| compound | space group | case | method | remark | result |
|---|---|---|---|---|---|
| SrAgCu₂ intermetallic | R3m, No. 160 | (112̄0) face, film thickness 6.4 Å | GGA-PBEsol | - | DOS within ~0.2 eV of E_F 0.398 states/eV per atom |
| MnP-type IrSi | Pnma | (110) surface, 8.4 Å film | DFT-LDA | - | theoretical E_g 0.00 eV |
| ScTi₄Ir₅ intermetallic | P4/mmm, No. 123 | (110) face, film thickness 8.3 Å | HSEsol | doubtful: it includes the strain energy of another functional's geometry | surface energy γ 2.55 J/m2 |
| NiZnAl₄ intermetallic | I4₁/amd, No. 141 | (110) face, film thickness 4.1 Å | HSE06 hybrid DFT | - | work function 4.34 eV |
| MnFe₄Co₃ intermetallic | R3̄m, No. 166 | neutral Fe on the Mn site, 32-atom supercell, elemental reference states | SevenNet-0 (machine-learned potential) | - | energy of formation -0.50 eV |
| Hf₃Ti₃Ge₂Si | P6̄2m, No. 189 | (101̄0) face, film thickness 12.1 Å | GGA-PBEsol | - | work function 3.84 eV |
| MoP (molybdenum monophosphide) | - | (110) film, slab thickness of about 8 Å | HSE12 | - | DOS within ~0.2 eV of E_F 0.416 states/eV per atom |
| β-Cr2N | P-31m | (10-10) surface, 12.3 Å film | DFT-LDA | doubtful: it includes the strain energy of another functional's geometry | surface energy γ 3.11 J/m2 |
| Pd₈AuZn₂ intermetallic | C2/m, No. 12 | - | r2SCAN meta-GGA | - | lattice parameter a 13.82 Å; lattice parameter b 3.956 Å; length of lattice vector c 6.290 Å; D_calc 11.99 g cm⁻³; average nearest-neighbor distance ⟨d_NN⟩ 2.644 Å; β (conventional cell) 108.3 degrees |
| AgCuAl3 | I4mm | (110) surface, 7.9 Å film | GGA-PBEsol | - | work function 4.42 eV |
| cesium sodium vanadium iodide (Cs₂NaVI₆) | P3̄m1, No. 164 | neutral I vacancy defect, 30-atom supercell | GGA-PBEsol | - | DOS within ~0.4 eV of E_F 0.408 states/eV per atom; spin polarisation near the Fermi level 99.95 %; total spin magnetic moment of the cell 7 Bohr magnetons; maximum local spin moment 2.235 Bohr magnetons |
| MnFe₂Pt intermetallic | I4/mmm, No. 139 | - | GGA-PBEsol | not the ground state | DOS within ~0.2 eV of E_F 0.919 states/eV per atom; mean Fermi speed 3.138 10⁵ m/s; spin polarisation near the Fermi level 0.15 %; elastic stiffness constant C11 214.7 GPa; elastic stiffness constant C12 225.3 GPa; elastic stiffness constant C13 117.8 GPa |
| rhodium palladium arsenide (RhPdAs) | P6̄2m, No. 189 | - | GGA-PBEsol | - | B_0 205 GPa |
| Pt₃Ag intermetallic | R3̄m, No. 166 | (112̄0) face, film thickness 4.1 Å | GGA-PBEsol | - | DOS within ~0.2 eV of E_F 1.796 states/eV per atom |
| scandium silver vanadium oxide (ScAgV₂O₇) | C2, No. 5 | neutral O vacancy defect (site 3 of 4), 33-atom supercell | HSE06 hybrid DFT | doubtful | theoretical largest spacing between adjacent energy levels near the Fermi level 1.552 eV |
| HgZnSTe | I2₁2₁2₁, No. 24 | neutral native S interstitial, 32-atom supercell, elemental reference states | PET-OMat-S (machine-learned potential) | - | energy of formation 1.05 eV |
| Ba₂GeO₂S₂ | P2₁/m, No. 11 | - | N12 | doubtful | directionally averaged hole effective mass (harmonic mean) 1.569 m0 |
| Mn₂FeSn intermetallic | F4̄3m, No. 216 | - | r2SCAN+rVV10 | - | V/N 14.7 Å^3/atom |
| aluminum bismuth selenide (AlBiSe) | P2₁/m, No. 11 | sheet, 1L | HSE06+D3 | - | average nearest-neighbor distance ⟨d_NN⟩ 2.539 Å; distance between the outermost atomic planes 3.147 Å; lattice parameter a 3.962 Å; lattice parameter b 7.545 Å |
| Sc₄Ga₅Al intermetallic | P4/m, No. 83 | neutral Al on the Ga site (9-fold site), 30-atom supercell, elemental reference states | r2SCAN meta-GGA | - | energy of formation 0.51 eV |
| GaF₃ (gallium trifluoride) | - | (10-10) film, approximately 7 Å thick, with Br on the outermost F sites | TPSS | - | conduction band minimum below the vacuum level 4.16 eV |
| Cs₂GeCl₄Br₂ | I4/mmm, No. 139 | - | GGA-PBEsol | doubtful | directionally averaged hole effective mass (harmonic mean) 1.335 m0 |
| Ta2CuPtPd12 | I4/mmm | - | r2SCAN meta-GGA | - | D_calc 13.20 g cm⁻³; average nearest-neighbor distance ⟨d_NN⟩ 2.723 Å; lattice parameter a 7.866 Å; length of lattice vector c 7.717 Å; average bond length from Ta to its 12 closest atoms 2.752 Å |
| yttrium niobium vanadium selenide (Y₂NbVSe₈) | I4̄, No. 82 | - | CAM-B3LYP | doubtful: it includes the strain energy of another functional's geometry | energy of mixing ΔE_mix (reference states: YVSe₄ and YNbSe₄, both in space group I41/a) 1.784 meV atom⁻¹ |
| scandium vanadium rhodium boride (Sc₂VRh₅B₂) | P4/mbm, No. 127 | Mo-for-vanadium substitution, 1/4 substitution | GGA-PBEsol | - | substitution energy 1.20 eV |
| ZrPtNi2Pd2 | Imm2 | - | SevenNet-l3i5 (machine-learned potential) | - | highest zone-center phonon frequency of the computed cell 316.0 cm^-1 |
| Eu₂SiS₄ (europium(II) thiosilicate) | P2₁/m, No. 11 | neutral Eu vacancy defect (site 1 of 2), 28-atom supercell, elemental reference states | r2SCAN meta-GGA | - | energy of formation 4.12 eV |
| BaZnIn | C2/m | (010) surface, 5.0 Å film | GGA-PBEsol | - | surface energy γ 0.62 J/m2 |
| TiTa₆W intermetallic | Pm3̄, No. 200 | - | r2SCAN meta-GGA | - | DOS within ~0.4 eV of E_F 0.912 states/eV per atom |
| CdZnSeTe | Cc, No. 9 | (010) face, film thickness 17.2 Å | HISS | - | IP 6.22 eV |
| La2Ti2SiO9 | C2/m | Mn substituting for Ti (site 1 of 2), 1 in 4 | GGA-PBEsol | - | total spin magnetic moment of the cell 3 Bohr magnetons; maximum local spin moment 2.450 Bohr magnetons |
| hafnium zirconium carbide (HfZr₄C₅) | C2/m, No. 12 | neutral C vacancy defect (site 3 of 3), 30-atom supercell, elemental reference states | HSE06 hybrid DFT | doubtful: it includes the strain energy of another functional's geometry | energy of formation 0.73 eV |